When H interstitial near the amorphous HfO₂/amorphous Al₂O₃ interface (5.8 Å into the amorphous HfO2 from interface 1, bonded to 1 O at charge +1, bonded to 3 Hf at charge -1) is calculated with HSE06 (remark: one site in one model; shallow levels aren't counted; its depth differs with its charge), the thermodynamically stable charge state with EF at the valence band maximum of amorphous HfO₂ is 1 e and the equilibrium charge state at EF = EC in a-HfO₂ is -1 e.

We ran r2SCAN on Mg on Al's site next to interstitial H in wurtzite AlN (space group P63mc) (charge 0, Cs symmetry, atom: the defect's H, with 1 N as neighbours) and found that its d(H···N) to the closest acceptor that N–H points towards is 2.17 Å, its donor–acceptor distance d(N···N) for the closest acceptor faced by N–H is 2.9 Å and its angle at H between the donor N and the nearest acceptor (N) that the N-H group faces is 126 deg.

We ran ωB97M-V/SMD//B3LYP-D4 on the cleavage of the Si–N bond of the silicon nitride cluster model Si(NH₂)(OH)₂-N(SiH₃)₂ by HF in aqueous solution (3 further explicit waters, etchant at 1 mol/L, associative path) (remark: this method missed its lab check; in ωB97M-V/SMD it lies below a neighboring minimum, so is no barrier from that side) and found that its ΔG‡ for H transfer via TS3 measured from the separated reactants at 25 °C is 36.0 kJ mol⁻¹.

We ran optB88-vdW//rev-vdW-DF2 on SiCl₂CH₃* dissociation into CH₃* and SiCl₂* on the Co/Si-terminated CoSi₂(110) surface (remark: not checked against measurements) and found that its ΔrE for separately adsorbed species is 0.30 eV.

When an O atom (neighbours Ga at 1.94 Å (which has 4 O), Zn at 2.05 Å (4 O), In at 2.11 Å (6 O); 2.52 Å from the defect) at an O vacancy holding one H (charge 0; as H on metal; the missing O was bonded to 2 In and 1 Ga; nearest metals Ga at 1.6 Å, In at 1.7 Å, Ga at 3.3 Å, In at 3.4 Å and Zn at 3.5 Å) in non-crystalline In–Ga–Zn oxide with [In]:[Ga]:[Zn] = 2:1:2 is calculated with LAK on r2SCAN geometries (remark: a learned potential made the glass; it may ionize in a larger cell; this form is never the stable one in HSE06), the integrated s spin density within the atom's PAW sphere is 0.005 electrons and the p-orbital spin population in the atom's PAW sphere is 0.061 electrons.

When an N atom (bonded to 2 C and Zr, and to Ge of the surface; one of 2 alike) of intact adsorbed Zr(NMe2)4 on bare Ge(100), with buckled dimers (p(2×2)) (coverage 0.78 per nm²) is calculated with r2SCAN ΔSCF on r2SCAN+rVV10 geometries (remark: not checked against measurements), the N 1s binding energy shift with respect to N bound to 2 C and one Zr in gas-phase TDMAZr is 0.86 eV, the N 1s core-level shift in the initial-state approximation, referenced to N with 2 C and one Zr as bonded neighbors in gaseous Zr[N(CH3)2]4 is 2.69 eV and the ΔEFS, final-state part of the N 1s CLS referenced to N bound to 2 C and Zr in gaseous Zr(N(CH3)2)4 is -1.83 eV.

We ran r2SCAN+rVV10 on a 4-atom Re cluster on bare cubic TaN(100), distorted (lowest form found, unreacted with the surface) (remark: this method missed its lab check; rests on an intact structure that is metastable against reacting with the surface; the program warned about an electronic state; the slab's magnetism may be an artefact; a soft, vacancy-free slab, unlike the real crystal) and found that its energy released per atom when isolated adatoms aggregate into the cluster (positive if exothermic) is 1.36 eV, its ΔE for detaching one adatom to infinite separation on the surface is 2.22 eV, its ΔE per atom relative to bulk metal is 2.35 eV, its Eb/n relative to isolated gas-phase atoms (positive = bound) is 5.61 eV and its fragmentation energy, N → 2 + 2 atoms, both fragments adsorbed is 2.58 eV.

When carbon incorporated on the oxygen sublattice (C_O) in hexagonal La₂O₃ (net spin 1 μB at charge +3 and 2 μB at charge +2, in a metastable form at charge +3) is calculated with DD-r2SCAN (remark: one charge is never the lowest (negative U); such values missed their lab check), the emission linewidth at 0 K for electron capture by the +3 charge state is 0.50 eV.

We ran HSE06+D3(BJ)//r2SCAN+rVV10 on an isolated P atom adsorbed on the basal plane of single-layer 1T-PtSe₂ (remark: not checked against measurements; the adatom is metastable, as it's lower once it enters or rearranges the surface) and found that its E_ads (vs. isolated atom, negative = bound) is -2.034 eV.

When palladium incorporated on the zirconium sublattice (Pd_Zr) in monoclinic ZrO₂ (space group P2₁/c) (charge -1, spin 1/2, about C1 symmetry, nucleus: O with 1 Pd at 1.97 Å and 2 Zr at 2.03 to 2.13 Å, 1.97 Å from the atom with the most spin) is calculated with HSE06, the principal component of A(¹⁷O) with the smallest absolute value is -9.61 MHz, the ¹⁷O principal hyperfine coupling constant (middle by magnitude) is -9.97 MHz, the ¹⁷O principal hyperfine coupling constant (largest in magnitude) is -20.3 MHz and the core spin-polarisation contribution to A_iso(¹⁷O) is 2.14 MHz.

We ran PBEsol on r2SCAN geometries on interstitial Mg in amorphous Y₂O₃ (mean over cells' lowest sites) (remark: not checked against measurements; a learned potential made the glass; charge or spin leaves the guest in some cells; a charge between them is left out, as it didn't stay on the guest) and found that its (0/+2) charge transition level above the VBM is 3.27 eV.

We ran r2SCAN on Ti₂AlC (space group P6₃/mmc) (MAX-phase structure, in shear on (0001) along [1-100], other stresses relaxed) and found that its separation of the titanium–aluminum neighbours most extended by the load when sheared to 0% strain is 2.885 Å, its separation of the titanium–aluminum neighbours most extended by the load when sheared to 1.4% strain is 2.912 Å, its separation of the titanium–aluminum neighbours most extended by the load when sheared to 3.5% strain is 2.960 Å, its separation of the titanium–aluminum neighbours most extended by the load when sheared to 7% strain is 3.063 Å, its separation of the titanium–aluminum neighbours most extended by the load when sheared to 8.8% strain is 3.130 Å and its separation of the titanium–aluminum neighbours most extended by the load when sheared to 10.5% strain is 3.209 Å.